r2SCAN run on Ni₂N in P4/mmm, interstitial Al (Alᵢ) finished: total magnetic moment of the cell with one extra Al atom relative to the pristine cell = 0.00 μB